{"formula": "ScZr2N3", "case": "(10-10) film, about 11 Å thick ({211} on the underlying cubic axes)", "xc": "hybrid DFT (HSE06)", "workfunction [eV]": 4.08}
{"formula": "Y5PdCu4", "sg": "P4/mmm", "case": "(110) surface, 4.9 Å film", "xc": "DFT (r2SCAN)", "remark": "doubtful", "DOS near EF (about ±0.2 eV) [states/eV per atom]": 0.974}